{"formula": "NiAuIn2", "sg": "P2/m, No. 10", "case": "biaxially strained by -0.75% in the (100) plane", "xc": "PBEsol", "lattice parameter along the a axis [Å]": 5.624, "length of lattice vector b [Å]": 4.445, "cell length c [Å]": 9.232, "crystal density [g cm⁻³]": 10.47, "mean nearest-neighbour distance [Å]": 2.648, "smallest first-neighbour distance of indium [Å]": 2.620}